First-principles data

| Formula | Space group | System | Method | Remark | Result |
|---|---|---|---|---|---|
| zinc-blende GeSi | F-43m | Pt on Si's site, with the pure elements as reservoirs | DFT-HSE06 | a hybrid suits this metal reservoir poorly; not checked against measurements | defect formation enthalpy with the Fermi energy at midgap 0.74 eV; preferred defect charge q with the electron chemical potential at mid-gap 0.00 e; formation energy at the VBM for charge state +1 0.51 eV; formation energy at the VBM for charge state 0 0.74 eV; formation energy at the VBM for charge state -1 1.52 eV |
| α-tellurium dioxide | P4_12_12 | Sn_Te defect, using elemental reference phases for the atomic chemical potentials | rev-vdW-DF2 with HSE06 band edges | not checked against measurements | defect formation enthalpy with the Fermi energy at midgap -0.50 eV; preferred defect charge q with the electron chemical potential at mid-gap 0.00 e |
| GeSi3 | P-4m2 | Ta_Si defect, ordered alloy, 2g site coordinated by 2 Si and 2 Ge (mean distance 2.38 Å), elemental reservoirs | DFT-HSE06 | a hybrid suits this metal reservoir poorly; not checked against measurements | defect formation enthalpy with the Fermi energy at midgap 3.46 eV; preferred defect charge q with the electron chemical potential at mid-gap 0.00 e; formation energy at the VBM for charge state +1 3.10 eV; formation energy at the VBM for charge state 0 3.46 eV; formation energy at the VBM for charge state -1 4.17 eV |
| rutile GeO2 | P42/mnm | interstitial As, with the pure elements as reservoirs | rev-vdW-DF2 with HSE06 band edges | a lower state may be missing; the guest may have taken a host atom's site; an unsure finite-size correction; not checked against measurements | defect formation enthalpy with the Fermi energy at midgap 4.93 eV; preferred defect charge q with the electron chemical potential at mid-gap 5 e |
| indium antimonide-I | - | B_i defect, using elemental reference phases for the atomic chemical potentials | DFT-HSE06 | an unsure finite-size correction; a lower state may be missing; not checked against measurements | defect formation enthalpy with the Fermi energy at midgap 3.47 eV; preferred defect charge q with the electron chemical potential at mid-gap 1 e; formation energy at the VBM for charge state +1 3.29 eV |
| rock-salt magnesium oxide | - | Ca_Mg defect, using elemental reference phases for the atomic chemical potentials | r2SCAN with HSE06 band edges | not checked against measurements | defect formation enthalpy with the Fermi energy at midgap 0.63 eV; preferred defect charge q with the electron chemical potential at mid-gap 0.00 e |
| diamond-cubic germanium | Fd-3m | C_i defect, using elemental reference phases for the atomic chemical potentials | DFT-HSE06 | an unsure finite-size correction; a lower state may be missing; not checked against measurements | defect formation enthalpy with the Fermi energy at midgap 4.99 eV; preferred defect charge q with the electron chemical potential at mid-gap 0.00 e; formation energy at the VBM for charge state +1 4.64 eV; formation energy at the VBM for charge state 0 4.99 eV; formation energy at the VBM for charge state -1 5.49 eV |
| hexagonal lanthanum oxide | P-3m1 | vanadium-on-lanthanum substitution, at the chemical-potential limit giving the lowest formation energy, Δμ(V) = -0.01 eV, Δμ(La) = -1.91 eV (elemental references) | r2SCAN with HSE06 band edges | not checked against measurements | defect formation enthalpy with the Fermi energy at midgap 0.84 eV |
| zinc-blende indium phosphide | F-43m | B_i defect, using elemental reference phases for the atomic chemical potentials | rev-vdW-DF2 with HSE06 band edges | a lower state may be missing; not checked against measurements | defect formation enthalpy with the Fermi energy at midgap 3.26 eV; preferred defect charge q with the electron chemical potential at mid-gap 1 e |
| Al7GaN8 | Cm | Si_i defect, ordered alloy, chemical potentials referenced to the elemental phases | r2SCAN with HSE06 band edges | a lower state may be missing; an unsure finite-size correction; not checked against measurements | defect formation enthalpy with the Fermi energy at midgap 7.47 eV; preferred defect charge q with the electron chemical potential at mid-gap 2 e |
| Al7ScN8 | Cm | Cr_i defect, ordered alloy, chemical potentials referenced to the elemental phases | DFT-HSE06 | a lower state may be missing; a hybrid suits this metal reservoir poorly; not checked against measurements | defect formation enthalpy with the Fermi energy at midgap 4.57 eV; preferred defect charge q with the electron chemical potential at mid-gap 2 e; formation energy at the VBM for charge state +3 -3.14 eV; formation energy at the VBM for charge state +2 -0.81 eV; formation energy at the VBM for charge state +1 2.46 eV; formation energy at the VBM for charge state 0 6.79 eV |
| 2H-molybdenum diselenide | - | Zn_i defect, using elemental reference phases for the atomic chemical potentials | rev-vdW-DF2 with HSE06 band edges | a lower state may be missing; not checked against measurements | defect formation enthalpy with the Fermi energy at midgap 1.51 eV; preferred defect charge q with the electron chemical potential at mid-gap 0.00 e |
| diamond cubic silicon | Fd-3m | Pt_Si defect, using elemental reference phases for the atomic chemical potentials | r2SCAN with HSE06 band edges | not converged with the cell's size; not checked against measurements | defect formation enthalpy with the Fermi energy at midgap 0.39 eV; preferred defect charge q with the electron chemical potential at mid-gap 0.00 e |
| wurtzite cadmium sulfide | P6_3mc | La_Cd defect, using elemental reference phases for the atomic chemical potentials | DFT-HSE06 | a hybrid suits this metal reservoir poorly; not checked against measurements | defect formation enthalpy with the Fermi energy at midgap -3.28 eV; preferred defect charge q with the electron chemical potential at mid-gap 1 e; formation energy at the VBM for charge state +1 -4.40 eV |
| bixbyite yttrium oxide | - | Li_i defect, using elemental reference phases for the atomic chemical potentials | r2SCAN with HSE06 band edges | a lower state may be missing; not checked against measurements | defect formation enthalpy with the Fermi energy at midgap -0.92 eV; preferred defect charge q with the electron chemical potential at mid-gap 1 e |
| anatase titanium dioxide | I4_1/amd | C_Ti defect, using elemental reference phases for the atomic chemical potentials | rev-vdW-DF2 with HSE06 band edges | not checked against measurements | defect formation enthalpy with the Fermi energy at midgap 7.21 eV; preferred defect charge q with the electron chemical potential at mid-gap 0.00 e |
| zinc-blende aluminum phosphide | - | H_P defect, using elemental reference phases for the atomic chemical potentials | rev-vdW-DF2 with HSE06 band edges | not checked against measurements | defect formation enthalpy with the Fermi energy at midgap 3.57 eV; preferred defect charge q with the electron chemical potential at mid-gap 0.00 e |
| rhombohedral aluminum fluoride | - | Li_i defect, using elemental reference phases for the atomic chemical potentials | r2SCAN with HSE06 band edges | a lower state may be missing; not checked against measurements | defect formation enthalpy with the Fermi energy at midgap -2.44 eV; preferred defect charge q with the electron chemical potential at mid-gap 1 e |
| 1T-hafnium disulfide | - | Y_Hf defect, using elemental reference phases for the atomic chemical potentials | rev-vdW-DF2 with HSE06 band edges | not checked against measurements | defect formation enthalpy with the Fermi energy at midgap -0.19 eV; preferred defect charge q with the electron chemical potential at mid-gap -1 e |
| alpha-tin monoxide | - | Ru_Sn defect, using elemental reference phases for the atomic chemical potentials | r2SCAN+rVV10 with HSE06 band edges | an unsure finite-size correction; not checked against measurements | defect formation enthalpy with the Fermi energy at midgap 3.21 eV; preferred defect charge q with the electron chemical potential at mid-gap 0.00 e |
| wurtzite ZnO | P63mc | interstitial Au, with the pure elements as reservoirs | rev-vdW-DF2 with HSE06 band edges | a lower state may be missing; not checked against measurements | defect formation enthalpy with the Fermi energy at midgap 3.48 eV; preferred defect charge q with the electron chemical potential at mid-gap 1 e |
| Al3YN4 | Cm | Co_Al defect, ordered alloy, Wyckoff position 2a, coordinated by 4 N at an average distance of 1.96 Å, chemical potentials referenced to the elemental phases | rev-vdW-DF2 with HSE06 band edges | not checked against measurements | defect formation enthalpy with the Fermi energy at midgap 4.34 eV; preferred defect charge q with the electron chemical potential at mid-gap 0.00 e |
| B20 ruthenium monosilicide | - | F_Si defect, using elemental reference phases for the atomic chemical potentials | r2SCAN with HSE06 band edges | an unsure finite-size correction; not checked against measurements | defect formation enthalpy with the Fermi energy at midgap 1.69 eV; preferred defect charge q with the electron chemical potential at mid-gap 1 e |
| wurtzite indium nitride | - | Ti_i defect, using elemental reference phases for the atomic chemical potentials | rev-vdW-DF2 with HSE06 band edges | an unsure finite-size correction; a lower state may be missing; not checked against measurements | defect formation enthalpy with the Fermi energy at midgap -2.17 eV; preferred defect charge q with the electron chemical potential at mid-gap 4 e |
| HZO (HfZrO4) | P2_1 | F_O defect, ordered alloy, 2a site coordinated by 2 Zr, 1 Hf and 1 O at an average distance of 2.21 Å, chemical potentials set to those of the pure elements | rev-vdW-DF2 with HSE06 band edges | not checked against measurements | defect formation enthalpy with the Fermi energy at midgap -0.66 eV; preferred defect charge q with the electron chemical potential at mid-gap 1 e |
| AlIn3As4 | P-43m | H_i defect, ordered alloy, chemical potentials referenced to the elemental phases | DFT-HSE06 | a lower state may be missing; not checked against measurements | defect formation enthalpy with the Fermi energy at midgap 0.92 eV; preferred defect charge q with the electron chemical potential at mid-gap 1 e; formation energy at the VBM for charge state +1 0.41 eV; formation energy at the VBM for charge state -1 2.23 eV |
| zircon (ZrSiO4) | - | Ir_Zr defect, using elemental reference phases for the atomic chemical potentials | rev-vdW-DF2 with HSE06 band edges | not checked against measurements | defect formation enthalpy with the Fermi energy at midgap 11.77 eV; preferred defect charge q with the electron chemical potential at mid-gap -1 e |
| 4H-silicon carbide | P6_3mc | Cu_i defect, using elemental reference phases for the atomic chemical potentials | DFT-HSE06 | a lower state may be missing; not checked against measurements | defect formation enthalpy with the Fermi energy at midgap 4.75 eV; preferred defect charge q with the electron chemical potential at mid-gap 1 e; formation energy at the VBM for charge state +1 3.18 eV |
| CuAu-I AlGaAs2 | - | Ta_i defect, ordered alloy, chemical potentials referenced to the elemental phases | r2SCAN with HSE06 band edges | a lower state may be missing; not checked against measurements | defect formation enthalpy with the Fermi energy at midgap 3.71 eV; preferred defect charge q with the electron chemical potential at mid-gap 1 e |
| γ-indium monoselenide | - | P_i defect, using elemental reference phases for the atomic chemical potentials | DFT-HSE06 | a lower state may be missing; not checked against measurements | defect formation enthalpy with the Fermi energy at midgap 2.17 eV; preferred defect charge q with the electron chemical potential at mid-gap 0.00 e; formation energy at the VBM for charge state +1 1.74 eV; formation energy at the VBM for charge state 0 2.17 eV; formation energy at the VBM for charge state -1 2.87 eV |
| ceria (CeO2) | Fm-3m | La_Ce defect, using elemental reference phases for the atomic chemical potentials | DFT-HSE06 | a hybrid suits this metal reservoir poorly; not checked against measurements | defect formation enthalpy with the Fermi energy at midgap 2.12 eV; preferred defect charge q with the electron chemical potential at mid-gap -1 e; formation energy at the VBM for charge state +3 0.39 eV; formation energy at the VBM for charge state +2 0.86 eV; formation energy at the VBM for charge state +1 1.75 eV; formation energy at the VBM for charge state -1 3.94 eV |
| rhombohedral antimony telluride | - | Ru_i defect, using elemental reference phases for the atomic chemical potentials | r2SCAN+rVV10 with HSE06 band edges | an unsure finite-size correction; a lower state may be missing; not checked against measurements | defect formation enthalpy with the Fermi energy at midgap 1.54 eV; preferred defect charge q with the electron chemical potential at mid-gap -2 e |